ScNiSb(110) covered by Y3Al5O12(110)
functional: r2SCAN+rVV10
W_sep: 1.91 J/m2
minimum atom–atom distance between film and substrate: 1.96 angstrom
interface dipole potential step ΔV: -0.389 eV

GaAs(110) covered by NdSF(001), coincidence cell 2
functional: r2SCAN+rVV10
W_sep: 0.645 J/m2
minimum atom–atom distance between film and substrate: 2.52 angstrom
interface dipole potential step ΔV: -0.245 eV

BaHI(001) covered by MgCO3(10-14)
functional: r2SCAN+rVV10
W_sep: 0.282 J/m2
minimum atom–atom distance between film and substrate: 3.13 angstrom
interface dipole potential step ΔV: 0.129 eV

AlInN2(010) [wurtzite (10-10)] covered by Mo3Te4(10-11)
functional: r2SCAN+rVV10
remark: this method failed a lab check: work of separation
W_sep: 0.855 J/m2

bcc W(110) covered by Co2MnSi(110)
functional: r2SCAN+rVV10
W_sep: 5.31 J/m2
minimum atom–atom distance between film and substrate: 2.51 angstrom
junction contact potential: -0.216 eV

Y4C5(100) covered by Al(110), coincidence cell 3
functional: r2SCAN+rVV10
W_sep: 1.55 J/m2
minimum atom–atom distance between film and substrate: 2.11 angstrom
junction contact potential: 0.616 eV

R-3c Al2O3(01-12) on I-42m NiSi3P4(102)
functional: r2SCAN+rVV10
W_sep: 0.723 J/m2
minimum atom–atom distance between film and substrate: 1.63 angstrom
interface dipole potential step ΔV: -1.89 eV

Co2MnSn(111) covered by Nb3Ge(111)
functional: r2SCAN+rVV10
W_sep: 5.37 J/m2
minimum atom–atom distance between film and substrate: 2.43 angstrom
junction contact potential: -0.440 eV